| crystal | symmetry | theory | remark | mixing enthalpy with respect to P2/m YSc5N6 and P2/m YAl5N6 [meV per atom] |
|---|---|---|---|---|
| YSc2Al3N6 | P2/m, No. 10 | PET-MAD-S 1.6 (machine-learned potential) | doubtful: the cell and its end members may not have kept one structure | 154.3 |